Computed values

| crystal | space group | case | method | remark | result |
|---|---|---|---|---|---|
| Pr-substituted polar orthorhombic ZrO2 with Pr on 6.25% of cation sites and 1.56% of the O sites vacant to compensate it | - | cell and ions relaxed to zero stress, single Zr30Pr2O63 SQS cell, single-domain state, 1 along the long axis, 3 along P measured from the fluorite phase | PBEsol | not checked against measurements | stiffness coefficient C44 76 GPa; stiffness coefficient C55 72 GPa; stiffness coefficient C66 103 GPa |
| amorphous InGaZnO4 of low density (5.24 g/cm³) | - | O vacancy (charge +1; the missing O was bonded to 2 Ga and 1 Zn; nearest metals Ga at 1.8 Å, Ga at 1.8 Å, Zn at 2.1 Å, Zn at 2.9 Å and Zn at 3.6 Å) | LAK on r2SCAN geometries | not checked against measurements; a learned potential made the glass; the structure isn't a minimum in HSE06; this form is never the stable one in HSE06 | overall ESR hyperfine broadening from In, Ga and H nuclei (standard deviation σ) 103.9 mT; rms width of the whole ESR spectrum from In, Ga and H hyperfine coupling with the dominant nucleus omitted 9.4 mT; effective fraction of the ~170-atom cell over which the spin is delocalised (participation ratio) 0.033 |
| the Σ17 (223)[1-10] symmetric tilt grain boundary in diamond-cubic C | - | - | r²SCAN | not checked against measurements; a lower structure may exist | grain boundary energy 2.607 J m-2; boundary excess volume Vxs per unit area 0.26 Å |
| pair of neutral Sr and Y atoms in vacuum | - | lowest-energy electronic solution found, vs. two non-interacting atoms | scalar-relativistic MP2 | not checked against measurements | V(r = 0.3 Å) 9326.1 eV; V(r = 0.35 Å) 6218.2 eV; V(r = 0.6 Å) 1244.4 eV; V(r = 0.7 Å) 741.1 eV; V(r = 0.8 Å) 472.2 eV; V(r = 0.9 Å) 311.1 eV |
| rock-salt MgO with 4 Be for Mg in 16 formula units | - | one quasi-random cell, (001) film clamped to the lattice of VN, space group P1, pseudocubic axes a ≤ b | r2SCAN+rVV10 | not checked against measurements | lattice parameter a 4.082 Å; lattice parameter b 4.090 Å; unit-cell edge length c 4.222 Å; formula-unit volume 17.61 Å^3; maximum lattice angle deviation from 90° 1.5 ° |
| second intermediate in the aqueous cleavage of the Si-N bond of Si(OSiH3)(NH2)2-NHSiH3 (a cluster model of silicon oxynitride) by water | - | 3 further explicit waters, in pure water, associative path; at this point: adduct | ωB97M-V/SMD//B3LYP-D4 | - | Wiberg bond index of the Si–N bond to the leaving group 0.44; central Si atomic charge (IAO) 1.77 e; charge of the departing N atom in the intrinsic atomic orbital basis -0.96 e |
| F-doped amorphous Ga-Zn-O (one F_O, Ga:Zn = 1:2) | - | O site with d(O–Ga) = 1.87 Å and d(O–Zn) = 1.99, 2.20, 2.21 Å in the defect-free cell | HISS | a learned potential made the glass; not checked against measurements; one site in one model | (+1/-1) CTL below the CBM 0.19 eV |
| 3C-carborundum | - | Si-site Rh (RhSi), defect charge +1, concentration 1e20 cm⁻³, carrier-phonon scattering not included | r2SCAN + T-matrix and Boltzmann transport | this method missed its lab check on dopants that give free carriers; the defect's scattering is probably a little low | average defect scattering rate of 2 THz phonons from the force-constant difference alone 0.041 ns⁻¹; average defect scattering rate of 3 THz phonons from the force-constant difference alone 0.23 ns⁻¹; average defect scattering rate of 4 THz phonons from the force-constant difference alone 0.85 ns⁻¹; average defect scattering rate of 6 THz phonons from the force-constant difference alone 8.6 ns⁻¹; average defect scattering rate of 8 THz phonons from the force-constant difference alone 110 ns⁻¹; average defect scattering rate of 12 THz phonons from the force-constant difference alone 50 ns⁻¹ |
| P-doped silica glass (PSG, atomic P/Si = 1/8, Si32P4O74 supercell) | - | one CO molecule, at the bottleneck of one simulation cell, within a ring of 9 Si, 1 P and 10 O, centered 2.13 Å from the nearest atom of the unperturbed glass, shortest contact C···O 2.47 Å | r2SCAN on r2SCAN+rVV10 geometries | not checked against measurements; the glass is a bond-switching model | permeation activation energy EP (maximum along the most favorable pathway through the glass, measured from the free gas) 0.95 eV; migration energy Em (deepest site to the peak of the lowest-barrier path across the glass) 0.97 eV |
| Mg2Ni3P | R-3m, rhombohedral | - | PBEsol + Boltzmann transport | the same calculation in r2SCAN missed its lab check | EMFP at 295 K, ∥ a (ρλ product / phonon-limited resistivity) 6.52 nm; λc at 295 K, electron mean free path from (ρλ)_c/ρph,c 6.74 nm; λe along a (current-weighted, T = 295 K) 7.62 nm; current-weighted electron MFP along c at 295 K 7.25 nm |
| NH2- and NH-covered beta-phase Si3N4(0001) (6.0 and 6.0 per nm², respectively) | - | surface N atom (bonded to 2 Si, and to Hf of the adsorbate; 1.4 Å below the adsorbate-free surface's top heavy atom) beside the adsorbed product of the step N-HfCl(NH2)2* + NH3 → N-Hf(NH2)3* + HCl (earlier: HfCl4 binds at N-H and loses Cl as HCl, then NH3 replaces the grafted group's Cl with NH2, releasing HCl (twice)), coverage = 0.67/nm2 | r2SCAN on r2SCAN+rVV10 geometries | the product may have lower forms | initial-state Bader charge of N (no core hole) -2.17 e; QTAIM charge of N in the presence of the core hole, including the hole's charge -1.64 e |
| gaseous Pb(OH) | - | name: hydroxolead | ωB97X-D3(BJ) | - | Pb–O separation 2.086 Å |